compound  case  method  q_Hirshfeld (first reactant fragment) [e]
gas-phase adduct of RhCl3 with H2O2 preceding protonolysis to Rh(OOH)Cl2 and HCl  S = 0  ωB97X-D3(BJ)  -0.10